Calculated properties

## anatase TiO2 (I41/amd), Zn on Ti's site, net spin 1 μB at charge +1 and 0 μB at charge 0
r2SCAN results
remark: the same atoms are lower as another defect; from an extrapolated curve; such barriers missed their lab check, and real ones can be far lower
Marcus capture barrier (electron capture at charge +1): 0.41 eV

## otherwise H-covered Si(110), band of the symmetric Sn-Cl stretch of Cl bonded to Sn (mixed with the motion of the slab's own bonds; 2 modes per cell) at the reacting site after the step SnCl4(g) → SnCl3* + Cl* (at two bonded surface atoms (bare Si and bare Si)), 1.3 nm² cell
PBEsol results
remark: not checked against measurements; the product may have lower forms; less sure, as it couples to atoms that were held; rough, from few k-points
infrared intensity (per cell, summed over both in-plane directions): 31 km/mol